monoclinic Ag5As2CuS8 (C2), at 2 GPa by HSE06 -> theoretical VBM–CBM gap 1.7 eV
tetragonal Ti-Ru compound Ti5Ru3 (P4/mmm), +2.4% biaxial strain in the (100) plane, other dimensions held by HSE12s -> theoretical VBM–CBM gap 0.0 eV